DFT results

Y2Si2O7 glass, one triplet O2 molecule by r2SCAN on r2SCAN+rVV10 geometries (remark: not checked against measurements; a learned potential made the glass; the search can miss sites where the gas takes an electron or reacts; in some cells a lower path may be missing, or what the saddle joins is unconfirmed, or the barrier is only a lower bound for its path, or the gas is partly an ion, which semilocal DFT favours, or some of the gas's spin passes to the glass, or one of the path's saddles is unconfirmed, so the barrier may be too low, or the top is approximate, as no saddle converged) -> energy barrier for permeation from the gas phase to the highest saddle point on the most favourable path through the glass, median across 5 simulation cells 3.01 eV, median diffusion barrier over 5 cells (highest point on the lowest-barrier path through the glass, relative to the lowest-energy site) 2.49 eV
amorphous WO3, one N2 molecule, at one cell's bottleneck, centred 2.89 Å from the nearest atom of the undisturbed glass, closest contact N to O 3.00 Å by r2SCAN+rVV10 (remark: not checked against measurements; a learned potential made the glass; its cells are open ones, with large voids; what the saddle joins is unconfirmed; a lower path may be missing; the top is approximate, as no saddle converged) -> activation energy for permeation, from the gas phase to the top of the easiest path through the glass -0.15 eV, zero-point contribution to the permeation barrier 0.02 eV
ZrSiO4 glass, one triplet O2 molecule by r2SCAN+rVV10 (remark: not checked against measurements; a learned potential made the glass; the search can miss sites where the gas takes an electron or reacts; in some cells a lower path may be missing) -> energy barrier for permeation from the gas phase to the highest saddle point on the most favourable path through the glass, median across 5 simulation cells 1.98 eV, ZPVE-corrected permeation energy barrier (top of the easiest percolation path through the glass, free gas taken as zero, median over 5 cells) 2.04 eV, median diffusion barrier over 5 cells (highest point on the lowest-barrier path through the glass, relative to the lowest-energy site) 1.91 eV, diffusion barrier including zero-point energy, from the lowest-energy site to the top of the easiest path through the glass (median over 5 cells) 1.91 eV
GeS2 glass, one HF molecule, at one cell's bottleneck, in a ring of 8 Ge and 8 S atoms, centred 2.41 Å from the nearest atom of the undisturbed glass, closest contact H to S 1.97 Å by PBE0-D3(BJ) on r2SCAN+rVV10 geometries (remark: not checked against measurements; a learned potential made the glass) -> activation energy for permeation, from the gas phase to the top of the easiest path through the glass 0.05 eV, activation energy for diffusion, from the most stable site to the top of the easiest path through the glass 0.45 eV
MgSiO3 glass, one Ne atom, at one cell's bottleneck, in a ring of 3 Mg, 3 Si and 6 O atoms, centred 1.63 Å from the nearest atom of the undisturbed glass, closest contact Ne to O 2.33 Å by rev-vdW-DF2 on r2SCAN+rVV10 geometries (remark: not checked against measurements; a learned potential made the glass; bonds of the glass change) -> activation energy for permeation, from the gas phase to the top of the easiest path through the glass 1.89 eV, activation energy for diffusion, from the most stable site to the top of the easiest path through the glass 1.64 eV
TiSi2O6 glass, one CO molecule, at one cell's bottleneck, in a ring of 3 Ti, 4 Si and 7 O atoms, centred 2.13 Å from the nearest atom of the undisturbed glass, closest contact C to O 2.46 Å by r2SCAN on r2SCAN+rVV10 geometries (remark: not checked against measurements; a learned potential made the glass) -> activation energy for permeation, from the gas phase to the top of the easiest path through the glass 1.36 eV
a-SiCN:H (21 at.% H, Si46N32C26H28), one CH4 molecule, at one cell's bottleneck, in a ring of 10 Si, 6 C and 4 N atoms, centred 1.82 Å from the nearest atom of the undisturbed glass, closest contact H to H 1.73 Å by rev-vdW-DF2 on r2SCAN+rVV10 geometries (remark: not checked against measurements; the glass is a bond-switching model; for the intact gas, which may also react with the glass) -> activation energy for permeation, from the gas phase to the top of the easiest path through the glass 1.10 eV
borosilicate glass with four B to 15 Si (modelled as Si30B8O72), one N2 molecule, at one cell's bottleneck, in a ring of 7 Si, 3 B and 10 O atoms, centred 2.42 Å from the nearest atom of the undisturbed glass, closest contact N to B 2.66 Å by rev-vdW-DF2 on r2SCAN+rVV10 geometries (remark: not checked against measurements; the glass is a bond-switching model) -> activation energy for permeation, from the gas phase to the top of the easiest path through the glass 0.47 eV, activation energy for diffusion, from the most stable site to the top of the easiest path through the glass 0.79 eV